DFT results

Formula & Symmetry & Functional & Shear modulus [GPa] & Young's modulus [GPa] \\
\hline
Cs2CdSnO4 & I-4 & r2SCAN & 15 & 41 \\